Compound  Space group  Functional  Result
CuInSn  F-43m  r²SCAN  imaginary part of the dielectric constant due to interband transitions at 3 eV 7.9; imaginary part of the dielectric constant due to interband transitions at 5 eV 4.9
Sr3Ce2ZrN6  C2/m  HSE  calculated band-gap energy 1.87 eV
Co2Te3  R-3c  r²SCAN  g(E_F) 0.29 per eV per atom
Sc2HfZrN4  P2/m  r²SCAN  ρλ product along the least favorable axis 11.7 ×10⁻¹⁶ Ω m²